## Bi4Th3O11I2 (space group Cm)
r2SCAN+rVV10 results
density: 8.99 g/cm³
cohesive energy: 5.72 eV/atom